First-principles data

Calculations on Zn₃S₂Se (P3m1, trigonal) with r²SCAN yield a lattice constant a of 3.874 Å and a lattice constant c of 9.497 Å. With r²SCAN, we obtain for Au substituting for Nb (6-fold site) in Nb3B2 (P4/mbm) (1 in 18) a lattice constant a of 6.197 Å, a lattice constant c of 3.319 Å, a mean distance from the doped site to its 6 nearest neighbours of 2.563 Å and a change in volume per atom of 0.465 %. Calculations on Mg replacing Ag in rubidium silver iron fluoride Rb₂AgFeF₆ (Fm3̄m, cubic) (on 1 of 4 sublattice sites) with r²SCAN (remark: not the ground state) yield a lattice constant a of 8.541 Å, a mean distance from the doped site to its 6 nearest neighbours of 2.084 Å and a change in volume per atom of -3.588 %. Calculations on Hg substituting for Zn (next to 1 Rh, 9 Ti and 4 Zn) in Ti3RhZn2 (P4mm) (1 in 8) with r²SCAN yield a lattice constant a of 3.168 Å, a lattice constant c of 9.251 Å, a mean distance from the doped site to its 14 nearest neighbours of 2.965 Å and a change in volume per atom of 1.763 %. Calculations on Be replacing Au (next to 10 Au and 2 Sn) in ζ′-Au₅Sn (on 1 of 20 sublattice sites) with PBEsol yield a lattice constant a of 5.111 Å, a lattice constant c of 14.22 Å, a mean distance from the doped site to its 12 nearest neighbours of 2.918 Å and a change in volume per atom of -0.741 %. With r²SCAN, we obtain for Te replacing S (site 2 of 4) in a sheet of TaMo₃S₄Se₄ (on 1 of 12 sublattice sites) a lattice constant a of 3.316 Å, a lattice constant b of 11.47 Å, a height between the outermost atoms of 3.599 Å, a mean distance from the doped site to its 3 nearest neighbours of 2.711 Å and a change in area per atom of 0.930 %. Calculations on O replacing N (next to 2 Ru) in lanthanum ruthenium nitride La₂RuN₃ (Immm, orthorhombic) (on 1 of 15 sublattice sites) with r²SCAN yield a lattice constant a of 3.677 Å, a lattice constant b of 3.836 Å, a lattice constant c of 13.13 Å, a mean distance from the doped site to its 2 nearest neighbours of 2.077 Å and a change in volume per atom of 0.132 %. Calculations on Hf substituting for Sc in SrScSb (P4/nmm) (1 in 8) with PBEsol yield a lattice constant a of 4.507 Å, a lattice constant c of 8.565 Å, a mean distance from the doped site to its 8 nearest neighbours of 3.065 Å and a change in volume per atom of -0.447 %. With r²SCAN, we obtain for F replacing O (site 2 of 8) in ordered Hf₀.₇₅Zr₀.₂₅O₂ (Pm, monoclinic) (on 1 of 16 sublattice sites) a lattice constant a of 5.625 Å, a lattice constant b of 3.299 Å, a lattice constant c of 6.530 Å, a mean distance from the doped site to its 3 nearest neighbours of 2.271 Å and a change in volume per atom of 1.367 %. Calculations on In2Ga2N3As (R3m) with r²SCAN yield a lattice constant a of 3.556 Å, a lattice constant c of 35.22 Å, a density of 6.276 g/cm³, a mean distance to the nearest neighbour of 2.064 Å and a shortest distance between two atoms of 1.919 Å. Calculations on Pb replacing Ti in titanium indium nitride Ti₃InN (R3̄m, rhombohedral) (on 1 of 21 sublattice sites) with PBEsol yield a lattice constant a of 5.983 Å, a lattice constant c of 7.244 Å, a mean distance from the doped site to its 2 nearest neighbours of 2.614 Å and a change in volume per atom of 2.771 %. Calculations on Li replacing Mg (site 2 of 3) in intermetallic Mg₅RhCu₄ (P4/mmm, tetragonal) (on 1 of 20 sublattice sites) with r²SCAN yield a lattice constant a of 3.130 Å, a lattice constant c of 15.28 Å, a mean distance from the doped site to its 8 nearest neighbours of 2.603 Å and a change in volume per atom of -0.791 %. With r²SCAN, we obtain for Si replacing As (site 1 of 2) in Ga₅N₂As₂Sb (R3m, rhombohedral) (on 1 of 8 sublattice sites) a lattice constant a of 3.721 Å, a lattice constant c of 47.09 Å, a mean distance from the doped site to its 4 nearest neighbours of 2.320 Å and a change in volume per atom of -0.916 %. Calculations on Cd₆SSe₅ (Cmmm, orthorhombic) with r²SCAN yield a lattice constant a of 5.649 Å, a lattice constant b of 16.95 Å and a lattice constant c of 5.650 Å. With r²SCAN, we obtain for vanadium on a lattice site in hexagonal close-packed Ru (on 1 of 36 sublattice sites) a lattice constant a of 2.702 Å, a lattice constant c of 4.264 Å, a mean distance from the doped site to its 12 nearest neighbours of 2.667 Å and a change in volume per atom of -0.070 %. With HSE06, we obtain for BaSnNb2O8 (P-1) a lattice constant a of 9.193 Å, a lattice constant b of 5.975 Å and a lattice constant c of 7.726 Å. Calculations on Ag replacing Zn (next to 2 Se and 2 Te) in HgZnSeTe (P1, triclinic) (on 1 of 8 sublattice sites) with r²SCAN yield a lattice constant a of 4.331 Å, a lattice constant b of 7.516 Å, a lattice constant c of 7.540 Å, a mean distance from the doped site to its 4 nearest neighbours of 2.671 Å and a change in volume per atom of 0.598 %. Calculations on the barium hafnium selenide Ba₂HfSe₄ (P2₁/m, monoclinic) with HSE06 yield a lattice constant a of 7.470 Å, a lattice constant b of 7.302 Å, a lattice constant c of 9.163 Å, a density of 5.390 g/cm³, a mean distance to the nearest neighbour of 2.712 Å and a β of the conventional cell of 108.5 °. With r²SCAN, we obtain for Sc₅SbTe₄ (I4/m, tetragonal) a lattice constant a of 9.313 Å and a lattice constant c of 5.884 Å. Calculations on Cd replacing In in intermetallic CuIn₂Bi₂ (C2/c, monoclinic) (on 1 of 12 sublattice sites) with PBEsol yield a lattice constant a of 6.449 Å, a lattice constant b of 12.06 Å, a lattice constant c of 6.333 Å, a mean distance from the doped site to its 9 nearest neighbours of 3.110 Å and a change in volume per atom of -0.396 %. Calculations on I substituting for S (site 4 of 4) in Cd5ZnS6 (R3) (1 in 12) with r²SCAN yield a lattice constant a of 7.196 Å, a lattice constant c of 20.60 Å, a mean distance from the doped site to its 4 nearest neighbours of 2.994 Å and a change in volume per atom of 5.328 %. With r²SCAN, we obtain for intermetallic Ti₆Ir₅ (Cmmm, orthorhombic) a lattice constant a of 4.265 Å, a lattice constant b of 12.77 Å, a lattice constant c of 6.346 Å, a density of 11.99 g/cm³, a mean distance to the nearest neighbour of 2.623 Å and a shortest distance between two atoms of 2.590 Å. Calculations on W replacing Mo in intermetallic MoNi₃ (P6₃/mmc, hexagonal) (on 1 of 6 sublattice sites) with r²SCAN yield a lattice constant a of 5.031 Å, a lattice constant c of 4.230 Å, a mean distance from the doped site to its 12 nearest neighbours of 2.538 Å and a change in volume per atom of 0.062 %. With PBEsol, we obtain for Zr replacing Ni in Cu3Au-type PtNi₃ (on 1 of 24 sublattice sites) a lattice constant a of 3.629 Å, a mean distance from the doped site to its 12 nearest neighbours of 2.632 Å and a change in volume per atom of 2.380 %.